Simulation summary

According to r2SCAN+rVV10, the band of the bend of OH bonded to Si (mixed with the Si-O stretch of OH bonded to Si; one mode per cell) at the reacting site before the step O-SiH3* + H2O → O-SiH2(OH)* + H2 (earlier: SiH3(NiPr2) binds at O-H and loses NiPr2 as HNiPr2) on α-cristobalite SiO2(101) with 4.9 single silanols per nm² (1.6 nm² cell) has a share of the named motion in the band of 61 %.
At the r2SCAN+rVV10 level, a 4-atom Zn cluster on H-terminated Ru(0001), H in fcc sites at full monolayer coverage (remark: this method missed its lab check; reactions weren't searched for, so a lower one may exist) shows an energy of a form that breaks surface bonds, relative to the lowest intact form of 0.08 eV.
At the PBEsol level, C in place of Si at the CSL interface of tetragonal MoSi₂(110) with body-centered cubic Ta(110) (one impurity atom per 1.06 nm², near-coincidence match of 3:7 surface cells, in-plane rotation 24.7°, misfit accommodated by straining the tantalum 1.4% and -3.1%) (remark: the same calculation in r2SCAN missed its lab check; an idealized interface, with no sites tried inside the Ta; the conductor would break within itself first) shows a Rice-Wang change in the work of separation per solute atom (negative if embrittling) (solute on the Ta fracture surface) of -1.77 eV.
According to r2SCAN-D4//ωB97X-D3(BJ), the gas-phase insertion reaction of SiHCl with WCl₅ giving W(SiHCl₂)Cl₄ (remark: the same calculation in ωB97M-V missed its lab check on transition metals' reaction enthalpies; strong spin-orbit coupling is left out; the bond is only partly broken in the product) has a reaction enthalpy at 298 K of -221.0 kJ/mol.
According to r²SCAN, interstitial O near the interface of SiO2 on GaN(1-100) (0.7 Å into the amorphous SiO2 from interface 1, bonded to 2 Ga + 1 Si at charge +2, bonded to 1 Ga + 1 Si at charge -2) (remark: one site in one model; includes a wider rearrangement of the stack; the defect moves or rebonds away from this site; the same calculation in HSE06 missed its lab check) has an effective correlation energy U (charge +1) of 0.13 eV and an effective correlation energy U (charge 0) of 1.67 eV.
According to r2SCAN+rVV10 on rescaled r2SCAN geometries, Cᵢ in ZrSi₂ (space group Cmcm, No. 63) (in equilibrium with CH₄ and H₂ at 1 bar each, compound phases excluded) (remark: not checked against measurements) has a log10 of the solubility in C atoms per host atom (100 °C) of -43.3, a log10 of the solubility in C atoms per host atom (400 °C) of -21.9 and a log10 of the solubility in C atoms per host atom (800 °C) of -11.7.
At the RPBE-D3//r2SCAN+rVV10 level, CF adsorbed on Si(111), with one H on each top Si atom (coverage 0.87 per nm², reacted: CHF (with H from the surface, on Si)) (remark: not checked against measurements) shows a reactive adsorption energy from the gas (negative if exothermic) of -3.14 eV.
According to HISS + transition-state theory with a kT/h prefactor, a dangling bond on a Ga atom back-bonded to two Sb and one O, near the interface between Al₂O₃ and GaSb(001) terminated by Ga (0.2 Å into the GaSb from interface 1, the upper cation-terminated (001) face of GaSb against Al2O3, total charge 0, reaction: Ga• + H2O → Ga-OH + H) (remark: one path at one site in one model; the released atom ends up bonded, not free; more than one step, with one saddle converged; the products have a lower arrangement; not checked against measurements) has a log10 of the zero-point-corrected reverse rate per second (at 125 °C) of 0.0 and a log10 of the zero-point-corrected reverse rate per second (at 400 °C) of 5.5.